Calculated properties

Within DFT (r2SCAN), Y3Rh3Zn in No. 63 is found to have a volume of 20.3 Å³ per atom.
Within r2SCAN+rVV10, Rb2Pa2NpSe6 in No. 12 is found to have a volume of 34.2 Å³ per atom.
Within DFT (r2SCAN), TaPt6Sn in P4/mmm is found to have a volume of 16.0 Å³ per atom.
Within r2SCAN+rVV10, Cs4RbNaSb2 in No. 187 is found to have a volume of 48.2 Å³ per atom.